Computed values

Cr$_2$NiO$_4$ in #12 by r²SCAN → formation energy -2.0 eV per atom; vs experimental value: Cr2NiO4 (phase not stated): formation enthalpy = -1392 kJ/mol (298 K)
Nb2Se in C2/m by r²SCAN → formation energy -0.6 eV per atom
GaLaOSe$_2$ in #29 by r²SCAN → formation energy -2.1 eV per atom
RbLi3O2 in C2/m by r²SCAN → formation energy -1.7 eV per atom
La$_3$Rb$_2$AsS$_4$ in #166 by r2SCAN+rVV10 → formation energy -2.1 eV per atom
Ga$_6$Co$_5$Sr in #191 by r²SCAN → formation energy -0.1 eV per atom
Y$_2$BaSe$_4$ in #8 by HSEsol → formation energy -2.2 eV per atom
TaKSe$_3$ in #33 by r2SCAN+rVV10 → formation energy -1.1 eV per atom